compound & case & method & remark & H$_{rel}$ (298 K, separated reactants as zero) [kJ mol⁻¹] \\
\hline
pre-reactive complex for gas-phase ligand exchange between Co(CH₂CHCH₂)(CO)₃ and AlCl₃ to form CoCl(CO)₃ and Al(CH₂CHCH₂)Cl₂ & singlet state & ωB97M-V//ωB97X-D3(BJ) & not checked against measurements & -74.6 \\
reactant complex of the gas-phase protolysis Cu(iPr-amd) + N2H4 → Cu(NH2NH) + HiPr-amd & singlet; HiPr-amd: N,N'-diisopropylacetamidine, iPr-amd: N,N'-diisopropylacetamidinate & PBE0-D3(BJ)//ωB97X-D3(BJ) & not checked against measurements & -131.1 \\
reactant complex of the gas-phase reaction Hf(CH3)2Cp2 + Si(O)(OSiH3)3 → Hf(CH2)(CH3)Cp2 + Si(OH)(OSiH3)3 & doublet; second reactant: a molecular model of a non-bridging oxygen, which is an Si-O radical; surface modeled: silica & PBE0-D3(BJ)//ωB97X-D3(BJ) & not checked against measurements & -49.4 \\
reactant complex of the gas-phase reaction Mo(cyclo[CH2CHCHCHCHCHCH])(CO)2 + Si(OH)(NH2)3 → MoH(cyclo[CH2CHCHCHCHCHCH])(OSi(NH2)3)(CO)2 & singlet; second reactant: a molecular model of a silanol on nitride; surface modeled: silicon nitride & r2SCAN-D4//ωB97X-D3(BJ) & not checked against measurements & -121.3 \\
the reactant complex of the gas-phase ligand exchange Pt(CH3)2(cod) + AlCl3 → Pt(CH3)(cod)Cl + Al(CH3)Cl2 & singlet; cod: 1,5-cyclooctadiene & PW6B95-D3(BJ)//ωB97X-D3(BJ) & not checked against measurements & -111.8 \\
the reactant complex of the gas-phase reaction Al(CH3)3 + Si(NH2)4 → Al(NHSi(NH2)3)(CH3)2 + CH4 & singlet; second reactant: a molecular model of an amino group; surface modeled: silicon nitride & ωB97M-V//ωB97X-D3(BJ) & not checked against measurements & -104.4 \\
association complex formed by HfF$_4$ and Zn(C$_2$H$_5$)$_2$ in the gas phase before they exchange ligands to yield Hf(C$_2$H$_5$)F$_3$ and Zn(C$_2$H$_5$)F & spin-zero state & PW6B95-D3(BJ)//ωB97X-D3(BJ) & not checked against measurements & -30.6 \\
product complex of the gas-phase protolysis Ir(acac)(CO)2 + HI → IrI(CO)2 + Hacac & singlet; Hacac: acetylacetone (enol), acac: acetylacetonate & PBE0-D3(BJ)//ωB97X-D3(BJ) & not checked against measurements & -72.1 \\
product complex of the gas-phase reaction Ru(EtCp)(dmpd) + SiH(NH2)3 → RuH(dmpd) + Si(NH2)3(cyclo[C(CH2CH3)CHCHCHCH]) & singlet; second reactant: a molecular model of a hydride on nitride; surface modeled: silicon nitride; dmpd: 2,4-dimethylpentadienyl & ωB97M-V//ωB97X-D3(BJ) & not checked against measurements & 74.7 \\
reactant complex of the gas-phase reaction Zr(N(CH3)2)4 + cyclo[NHSiH2NHSiH2] → Zr(cyclo[NSiH2NHSiH2])(N(CH3)2)3 + HN(CH3)2 & singlet; second reactant: a molecular model of a silazane ring of two Si; surface modeled: silicon nitride & PBE0-D3(BJ)//ωB97X-D3(BJ) & not checked against measurements; a structure keeps a stray imaginary mode & -76.6 \\
the reactant complex of the gas-phase ligand exchange Pt(MeCp)(CH3)3 + AlCl3 → Pt(CH3)3Cl + Al(MeCp)Cl2 & singlet & r2SCAN-D4//ωB97X-D3(BJ) & not checked against measurements & -78.0 \\
intermediate in the gas-phase exchange of ligands between NbI₅ and AlCl₃ to give NbClI₄ and AlCl₂I & singlet, both breaking and forming bonds present & PBE0-D3(BJ)//ωB97X-D3(BJ) & not checked against measurements & -94.0 \\
reactant complex of the gas-phase reaction Mo(MeCp)(CO)(NO) + Si(OH)(NH2)3 → MoH(OSi(NH2)3)(MeCp)(CO)(NO) & singlet; second reactant: a molecular model of a silanol on nitride; surface modeled: silicon nitride & PW6B95-D3(BJ)//ωB97X-D3(BJ) & not checked against measurements & -155.5 \\
prereaction complex for HfCl$_4$(g) + Si(NH$_2$)(OSiH$_3$)$_3$(g) → Hf(NH$_2$)Cl$_3$(g) + SiCl(OSiH$_3$)$_3$(g) & singlet; second reactant: a molecular model of an amino group on oxide; surface modeled: silicon oxynitride & PW6B95-D3(BJ)//ωB97X-D3(BJ) & not checked against measurements & -129.2 \\
the reactant complex of the gas-phase abstraction TaF5 + SiCl3 → TaF4 + SiCl3F & doublet & r2SCAN-D4//ωB97X-D3(BJ) & not checked against measurements; strong spin-orbit coupling is left out & -22.7 \\
an intermediate of the gas-phase ligand exchange Pt(CH3)3Cp + AlH3 → PtH(CH3)3 + AlH2Cp & singlet, with both the old and the new bonds & ωB97M-V//ωB97X-D3(BJ) & not checked against measurements & -120.8 \\